Q: What does r2SCAN with HSE06 band edges give for a V_Ba center in Ruddlesden-Popper Ba2SnO4?
A: The emission width at 300 K (electron capture at charge -1) is 0.58 eV.

Task: estimate the r2SCAN result for a V_O⁰ center in trigonal Cu2GaAlO4 [P-3m1, no. 164] (Wyckoff position 2d (1/3, 2/3, 0.09), O-rich conditions).
Answer: formation energy 5.02 eV

Task: estimate the HSE06 result for the (100) surface plane of triclinic C14H30CoN2O16 [P-1, no. 2] (O termination above O and CH4O, from the bulk band edges).
Answer: electron affinity 2.83 eV

Task: estimate the HSE06 result for the (110) surface plane of double perovskite Ba2LuSbO6 (2 O termination above Ba2LuSbO2, from the bulk band edges).
Answer: ionization energy 6.91 eV